DFT results

At the DFT (r2SCAN) level, LaCuAu₄Al₂ (space group R3̄m) shows a bandgap calculated with spin–orbit coupling (SOC) of 0.00 eV.

At the DFT (r2SCAN) level, Ca2Ir5Si4 (space group Fmmm) shows a bandgap calculated with spin–orbit coupling (SOC) of 0.00 eV.